Formula, System, Method, Remark, Result
gaseous W(CO)5(SMe2), name: pentacarbonyl(dimethyl sulfide)tungsten, ωB97M-V//ωB97X-D3(BJ), -, energy of the optimised cation relative to the vertically ionised molecule -0.21 eV; energy of the optimised anion (weakly bound fragments) relative to the anion at the neutral geometry -0.49 eV
gaseous Te(NH2)(NHtBu), name: amido(tert-butylamido)tellurium, ωB97M-V//ωB97X-D3(BJ), the ion is at best metastable, energy of the optimised cation relative to the vertically ionised molecule -0.74 eV